heavily silicon-doped BAs (F-43m, 2.3×10²¹ dopant atoms/cm³ on 6.25% of the boron sites) (periodic neutral impurities, r2SCAN lattice of the undoped host, spin-orbit coupling neglected) was studied in DFT (r2SCAN) (remark: not checked against measurements), where its EF − EC (undoped host with the same number of electrons in jellium) equals 0.442 eV.

Within HSE06 on r²SCAN geometries, Re_Si at the perfect screw dislocation in Si (Fd-3m) (Burgers vector 1/2⟨110⟩, line along ⟨110⟩, core structure: glide set, reconstructed with a double period, one defect per 15.4 Å of line) (remark: not checked against measurements) is found to have a most stable charge state at the dislocation core with the Fermi level at mid-gap of -1 e, a most stable charge state in the bulk with the Fermi level at mid-gap of -1 e, a (0/-1) transition level above the bulk valence band maximum for the defect at the dislocation core of 0.45 eV and a Fermi level above the bulk VBM at which the defect in the bulk changes between charge states 0 and -1 of 0.48 eV.

Within DFT (r2SCAN), an O atom (bonded to 1 In and 3 Zn; 3.26 Å from the defect) at an O vacancy (charge 0; the missing O was bonded to 2 In and 1 Zn; nearest metals Zn at 1.6 Å, In at 1.7 Å, In at 1.8 Å, In at 3.3 Å and Zn at 3.6 Å) in amorphous indium zinc oxide with an atomic In:Zn ratio of 1:2 (remark: such values missed their lab check; a learned potential made the glass) is found to have a ¹⁷O quadrupole coupling constant (C_Q) of -2.91 MHz and an asymmetry parameter of the nuclear quadrupole interaction of 0.54.

the gas-phase dissociative ionization e⁻ + MnCp(CO)(NCMe) → MnCp(NCMe) + CO⁺ + 2 e⁻ (NCMe: acetonitrile) was studied in PBE0-D3(BJ)//ωB97X-D3(BJ) (remark: not checked against measurements; a ground state's spin is unsure), where its thermodynamic threshold energy at 0 K equals 14.26 eV.

Within r²SCAN+rVV10 with HSE06 band edges + a hydrogenic model with r²SCAN's band mass, interstitial Li (Li_i) in clausthalite (PbSe) (remark: a lower state may be missing; spin-orbit coupling matters here, and is left out; this method missed its lab check) is found to have an E(+/0) - E_VBM of 0.72 eV and an E_CBM - E(+/0) of 0.00 eV.

Within harmonic transition-state theory on optB88-vdW//rev-vdW-DF2, the reaction Ti(N(CH3)2)2Cl2* → Ti(N(CH3)2)2Cl* + Cl* on Si/Ti-terminated Ti5Si3(0001) (remark: the same calculation in rev-vdW-DF2 missed its lab check on barriers; the program warned about an electronic state; the barrier may be far too high, as the path may not begin at the reactant's lowest pose; it probably has a faster way to split) is found to have a log10 of the forward rate coefficient in s⁻¹ at 200 °C of 7.3, a log10 of the forward rate coefficient in s⁻¹ at 300 °C of 8.2, a log10 of the forward rate coefficient in s⁻¹ at 400 °C of 8.9, a log10 of the reverse rate coefficient in s⁻¹ per surface site at 300 °C, for unit coverages of the reacting species of -3.6 and a reactive sticking coefficient at 300 °C (log10) of 0.0.

A surface Al atom (bonded to 6 Al, and to Cl of the adsorbate; 0.3 Å above the adsorbate-free surface's top heavy atom) beside the adsorbed product of the step BCl3 → BCl2* + Cl* on bare Al(111) (coverage 0.91 per nm²) was studied in r²SCAN ΔSCF on r²SCAN+rVV10 geometries (remark: its lab check passed, but had no case like this; the product may have lower forms), where its Al 2p3/2 binding energy (referenced to the Fermi level, calibrated to one measured line) equals 73.03 eV, its XPS chemical shift of Al 2p3/2 from the substrate component equals 0.38 eV, its Al 2p3/2 initial-state shift vs. the substrate line equals 0.27 eV and its relaxation contribution to the Al 2p3/2 chemical shift with respect to the substrate peak equals 0.11 eV.

the antipolar Pbca phase of ZrO2 (εxx = εyy = -3% referred to the polar phase's (101) plane, this phase's own lowest-energy orientation) was studied in HSE06 on r²SCAN+rVV10 geometries (remark: not checked against measurements), where its calculated E_gap equals 5.50 eV.

the decomposition of adsorbed Al(N(CH3)2)3F to adsorbed Al(N(CH3)2)3 and adsorbed F on RuAl(110) terminated by both Al and Ru was studied in harmonic transition-state theory on optB88-vdW//rev-vdW-DF2 (remark: the same calculation in rev-vdW-DF2 missed its lab check on barriers; a much lower path may exist), where its log10 of the forward rate coefficient in s⁻¹ at 200 °C equals 2.6, its log10 of the forward rate coefficient in s⁻¹ at 300 °C equals 4.6, its log10 of the forward rate coefficient in s⁻¹ at 400 °C equals 6.1 and its log10 of the reverse rate coefficient in s⁻¹ per surface site at 300 °C, for unit coverages of the reacting species equals 7.3.

A substitutional Ba impurity at the Ga site (Ba_Ga) in beta-Ga2O3 (C2/m) (tetrahedral Ga position, defect charge -1, defect conc. 1E20/cm³, carrier–phonon scattering omitted) was studied in PBEsol (partly with r²SCAN force constants) + T-matrix and Boltzmann transport (remark: the same calculation in r2SCAN missed its lab check on dopants that give free carriers; the defect's scattering is probably a little low; the longest shear waves are probably too slow), where its ⟨τph-def⁻¹⟩ at 1 THz equals 5.4 ns⁻¹.

Within DFT (r2SCAN), Ti on Si's site next to interstitial C in 4H-SiC (P63mc) (4H polytype, charge -1, Cs symmetry, atom: the defect's C, with 1 C, 1 Si and 1 Ti as neighbours) is found to have an ωE (stiffest axis, all other atoms clamped) of 1241 cm⁻¹, a single-atom vibrational frequency along the axis of intermediate stiffness with all other atoms frozen of 690 cm⁻¹ and an Einstein wavenumber along the softest principal axis (all other atoms fixed) of 329 cm⁻¹.

zinc blende AlN with As on 2.08% of the anion sites (stress-free, Al48N47As cell) was studied in r²SCAN+rVV10 (remark: not checked against measurements), where its energy difference from the wurtzite phase, E − E_wurtzite equals 44.8 meV per formula unit.